First-principles data

VCo3 (Pm-3m), Mn substituting for V, 1 in 8
functional: r2SCAN
remark: doubtful
lattice parameter a: 3.526 Å
change in cell volume per atom: 4.424 %

CsRbCaCl$_4$, (100)-oriented film, thickness ~8 Å, Cd replacing the outermost Ca atoms
functional: HSEsol
calculated E$_{gap}$: 4.5 eV

Ca$_2$MgCu$_4$ (I4/mcm, tetragonal), (101) surface, d$_{slab}$ = 15.0 Å
functional: HSE06
near-Fermi-level density of states (DOS, window half-width ≈ 0.2 eV): 0.388 states/eV per atom

TaPd (P4/mmm), (110) surface, 9.8 Å film
functional: AM05
work function Φ: 3.9 eV

CaCu$_2$Ge (P6$_3$/mmc, hexagonal), (10$\bar{1}$0) surface, d$_{slab}$ = 10.7 Å
functional: LDA
calculated E$_{gap}$: 0.0 eV

ordered In$_{0.125}$Al$_{0.875}$P$_{0.25}$As$_{0.75}$ (R3m, rhombohedral), Ge$_\text{P}$ (next to 3 Al and 1 In), substituted fraction x = 1/6
functional: r2SCAN+D3(BJ)-ATM
calculated width of the largest electronic gap close to E$_F$: 1.498 eV
calculated gap between the highest occupied and lowest unoccupied levels: 0.000 eV

HfMnInS$_3$ (Cmcm, orthorhombic), Va$_\text{Mn}^{×}$, 36-atom cell, μ$_i$ = μ$_i$(pure element)
functional: MACE-MPA-0 (machine-learned potential)
remark: not the ground state
energy of formation: 0.2 eV

Y$_3$Ag$_2$Al$_7$ (C2/m, monoclinic), Sn$_\text{Al}$ (6-fold site), substituted fraction x = 1/21
functional: r2SCAN
lattice parameter a: 9.607 Å
cell length b: 5.546 Å
lattice constant c: 9.366 Å
mean distance between the dopant and its 6 nearest neighbours: 2.832 Å
change in cell volume per atom: 0.967 %

TiBi$_2$ (Fddd, orthorhombic), (100) surface, d$_{slab}$ = 5.7 Å
functional: rev-vdW-DF2
work function Φ: 4.4 eV

Y$_8$CTe$_3$S$_3$ (R$\bar{3}$m, rhombohedral), Se$_\text{S}$, substituted fraction x = 1/6
functional: MACE-MPA-0 (machine-learned potential)
substitutional energy: 0.6 eV

BaCaZnBi$_2$ (Cmc2$_1$, orthorhombic), (100) surface, d$_{slab}$ = 4.8 Å
functional: r2SCAN
ionization potential: 3.4 eV

ScPd$_4$Au$_5$ (P$\bar{1}$, triclinic), (001) surface, d$_{slab}$ = 6.1 Å
functional: r2SCAN
surface energy σ: 1.3 J/m2

MnCu$_4$S$_5$ (I$\bar{4}$, tetragonal), (100) surface, d$_{slab}$ = 8.1 Å
functional: BEEF-vdW
net magnetization: 0.1 μB per atom

cobalt distannide (I4/mcm, tetragonal), Ge$_\text{Co}$, substituted fraction x = 1/8
functional: r2SCAN
substitutional energy: 1.4 eV

MgLa$_2$Pd$_2$ (P4/mbm, tetragonal), Va$_\text{Pd}^{×}$, 30-atom cell, μ$_i$ = μ$_i$(pure element)
functional: SCAN+rVV10
remark: doubtful: it includes the strain energy of another functional's geometry
energy of formation: 1.8 eV

In2Al4N3P3 (Cm), Se substituting for P (next to 2 Al and 2 In), 16.7% Se
functional: r2SCAN
near-Fermi-level density of states (DOS, window half-width ≈ 0.4 eV): 0.132 states/eV per atom